formula  space group  system  theory  remark  result
trigonal MgAl2GeO6  P-3m1  -2.4% (0001) biaxial strain, out-of-plane dimension fixed  r²SCAN+D3(BJ)  -  calculated energy band gap 1.0 eV
hexagonal Mg3Y3RhCuZn  P-62c  -  r2SCAN  -  crystal density 4.932 g/cc; average nearest-neighbor distance 2.837 Å; cell length a 7.483 Å; c-axis length 7.936 Å
Ru5Au  P4/mmm  on the lattice of Pt5Au  LDA  -  near-Fermi-level density of states (DOS, window half-width ≈ 0.2 eV) 1.204 states/eV per atom
tetragonal niobium germanide (NbGe2)  I4/mmm  (001) biaxial strain, ε = -1.5%  r2SCAN  -  strain perpendicular to the (001) plane 0.681 %
tetragonal lithium tin sulfide (Li4SnS4)  I-42m  -  TASK  doubtful  harmonic average of the effective mass of holes over crystal directions 0.933 m₀
tetragonal francium copper fluoride (Fr2CuF5)  P4/mmm  -  HSE06  doubtful  calculated energy band gap 2.1 eV
ZrS2  R-3m  -  rev-vdW-DF2  -  V/N 23 Å3/atom
rhombohedral Ag3AsS3Te  R3m  -  r2SCAN  -  formation energy from the elements 0.0 eV atom⁻¹